Compound  Space group  Functional  Remark  Result
orthorhombic C2N2Te  Cmce  LDA  -  theoretical band gap 3.1 eV
tetragonal Sn2CdLu  P4/nmm  HSE06  doubtful: it includes the strain energy of another functional's geometry  formation energy -0.4 eV per atom